rev-vdW-DF2 gives the band of the antisymmetric Hf-N stretch of N bonded to two C and Hf (mixed with the rock of CH3 bonded to N; symmetric N-C stretch of CH3 bonded to N; one mode per cell) at the reacting site after the step O-H* + HfCp(NMe2)3 → O-Hf(NMe2)3* + CpH on hydroxylated α-cristobalite SiO₂(101) (single silanols, 4.9 OH/nm²) (1.6 nm² cell) (remark: such values missed their lab check in r2SCAN+rVV10; the product may have lower forms) a harmonic wavenumber of 517 cm-1.

GGA-PBEsol predicts that the band of the umbrella of SiH3 bonded to C (mixed with the antisymmetric deformation of SiH3 bonded to C; one mode per cell) at the reacting site after the step SiH4(g) → SiH3* + H* (at the two atoms of one dimer (bare Si and bare C)) on clean, 2×1-reconstructed (001) face of silicon (2.4 nm² cell) (remark: another conformer than in r2SCAN+rVV10; the product may have lower forms) has a harmonic wavenumber of 867 cm-1.